crystal; symmetry; case; method; remark; ΔE_sub [eV]
hexagonal diamond elemental silicon; -; Te on a lattice site (TeSi), 1 in 72; DFT-PBEsol; doubtful; 1.54
Al2BaLaO6; Fm-3m; Sc-for-La substitution (ScLa), 1 in 4; DFT-PBEsol; -; 1.86
C3N2Zr5; C2/m; Ti-for-Zr substitution (TiZr) (site 3 of 3), 1 in 15; hybrid DFT (HSE06); -; 0.55
Mn2S6Ti; P-3m1; P-for-S substitution (PS) (site 2 of 3), 1 in 24; r²SCAN+rVV10; -; 1.67
Ag2HgSiSe3Te; Cm; Sb substituting for Se (site 2 of 2), 1 in 12; DFT-PBEsol; -; 1.14
Mn3Nb2Rh; P6_3/mmc; Cu-for-Rh substitution (CuRh), 1 in 6; DFT-PBEsol; -; 0.91
AgAlO8Se2; C2/m; Ge-for-Al substitution (GeAl), 1 in 4; DFT (LDA); doubtful: it includes the strain energy of another functional's geometry; 5.18
Hf3N4Sc2; P-3m1; Bi-for-Hf substitution (BiHf) (3-fold site), 1 in 12; DFT-PBEsol; -; 2.86
Ni2AuSn4; R-3m; Zn substituting for Au, 1 in 4; SOGGA; doubtful: it includes the strain energy of another functional's geometry; 0.43
TaVO5; Pnma; Pd substituting for V, 1 in 4; DFT (r2SCAN); -; 11.61
wolfram; Im-3m; Pt on a lattice site (PtW), 1 in 32; DFT-PBEsol; doubtful; 0.89
Ga2Ge3N8Zn3; P-4; C-for-N substitution (CN) (next to 1 Ga, 2 Ge and 1 Zn), 1 in 16; DFT-PBEsol; doubtful; 2.86
Mo2Se8TaW; Cm; Sb-for-Mo substitution (SbMo) (site 1 of 2), 1 in 4; PET-OMAD-S (machine-learned potential); doubtful: it includes the strain energy of another functional's geometry; 4.31
S5V3; P-1; Hf-for-vanadium substitution (Hf_V) (site 2 of 4), 1 in 12; DFT (r2SCAN); doubtful: it includes the strain energy of another functional's geometry; -1.65
CsHO7S2; P-1; N-for-O substitution (NO) (site 7 of 7), 1 in 28; DFT (r2SCAN); -; 3.90
Cd3S2Te2Zn; Pmm2; I-for-Te substitution (ITe) (next to 2 Cd and 2 Zn), 1 in 8; MS1; doubtful: it includes the strain energy of another functional's geometry; 1.04
Hf2Se8SnZr; P3m1; Al-for-Sn substitution (AlSn), 1 in 4; r²SCAN+rVV10; doubtful: it includes the strain energy of another functional's geometry; -0.40
Ti3WGe4Si4; P2; Ta substituting for Ti (next to 6 Ge, 4 Si, 2 Ti and 2 W), 1 in 6; DFT (r2SCAN); -; 0.73
CaLa3Pt8; Cm; K-for-La substitution (KLa) (next to 1 Ca, 3 La and 12 Pt), 1 in 9; hybrid DFT (HSE06); -; 2.49
La3Ru2Sn7; P2/m; In-for-Sn substitution (InSn) (site 3 of 4), 1 in 14; r²SCAN+SOC; doubtful: it includes the strain energy of another functional's geometry; 0.20
AlN2Y; P-4m2; Sn-for-Al substitution (SnAl), 1 in 8; r²SCAN+SOC; doubtful: it includes the strain energy of another functional's geometry; 3.45
Hf3Ge2; P4/mbm; W substituting for Ge, 1 in 12; DFT-PBEsol; -; 3.28
karrooite (magnesium dititanate); -; Ge-for-Mg substitution (GeMg), 1 in 6; hybrid DFT (HSE06); doubtful: it includes the strain energy of another functional's geometry; 5.34
Sc5IrZn4; P4/mmm; Mg substituting for Sc (site 1 of 3), 1 in 20; MACE-MPA-0 (machine-learned potential); -; 0.41